DFT results

We ran r2SCAN+U on trigonal BiMn2O6 [P-31m] and found that its electron density-of-states effective mass is 2.9 m_e, its effective density of states at the conduction band edge at 300 K is 1.3e+20 cm^-3, its energy difference from the first conduction band to the next with the same spin is 0.25 eV, its hole effective mass is 2.7 m_e, its m*_DOS,h is 7.5 m_e and its 300 K effective density of valence-band states NV is 5.1e+20 cm^-3. We ran r2SCAN+rVV10 on CaEuCl4 [Cmmm] and found that its electron density-of-states effective mass is 0.61 m_e, its effective density of states at the conduction band edge at 300 K is 1.2e+19 cm^-3, its energy difference from the first conduction band to the next with the same spin is 0.28 eV, its energy separation to the opposite-spin conduction band minimum is 0.33 eV, its hole effective mass is 34 m_e and its m*_DOS,h is 21 m_e.